CuRu2O6 in P321, (0001) surface / r2SCAN meta-GGA / surface energy per unit area 1.35 J/m2
inverse spinel nickel(II) aluminate in Imma, (001) facet / r2SCAN meta-GGA / surface energy per unit area 1.75 J/m2
Hf-Pt-Zn compound HfPtZn2 in Cmcm, (010) facet / r2SCAN meta-GGA / surface energy per unit area 1.20 J/m2
Sc-Ir-Ga compound Sc6Ir7Ga16 in Fm-3m, (111) facet / r2SCAN meta-GGA / surface energy per unit area 1.41 J/m2
ThTi2O6 in C2/c, (31-1) surface / r2SCAN meta-GGA / surface energy per unit area 0.98 J/m2
rock-salt hafnium(III) nitride, (100) facet / r2SCAN meta-GGA / surface energy per unit area 1.67 J/m2
rhombohedral lead niobate in R3m, (01-11) facet / r2SCAN meta-GGA / surface energy per unit area 0.84 J/m2
Zr2CoSi2 (zirconium cobalt silicide) in C2/m, (001) facet / r2SCAN+rVV10 / surface energy per unit area 2.26 J/m2
wurtzite-derived β-copper(I) gallium oxide, (010) facet / r2SCAN meta-GGA / surface energy per unit area 1.27 J/m2
Tb5HgSe4 (terbium mercury selenide) in I4/m, (110) facet / r2SCAN+rVV10 / surface energy per unit area 1.00 J/m2
Co2Al5 in P63/mmc, (11-20) surface, no spin / r2SCAN meta-GGA / surface energy per unit area 1.71 J/m2
SnNb2(CP3O12)(PO4)3 in R3, (11-20) surface / r2SCAN meta-GGA (remark: perhaps lowered by a distortion) / surface energy per unit area 0.86 J/m2